Computed values

orthorhombic Pd3AgO6 [Cmmm, No. 65] by r2SCAN → electronic density of states near the Fermi level (within about 0.4 eV) 0.331 states/eV per atom
hexagonal TiNi3Ge2 [P63/mmc, No. 194], Ta(Ti), 1 out of 6 by r2SCAN+rVV10 → electronic density of states near the Fermi level (within about 0.4 eV) 0.659 states/eV per atom
trigonal Hf3ZrTaS10 [P3m1, No. 156], Vac(S)^{0} (site 5 of 10), 45-site supercell by LDA → electronic density of states near the Fermi level (within about 0.4 eV) 0.328 states/eV per atom
Nb2CN [P-6m2], neutral C vacancy (site 2 of 2), 48-atom cell by HSE06 → electronic density of states near the Fermi level (within about 0.4 eV) 0.343 states/eV per atom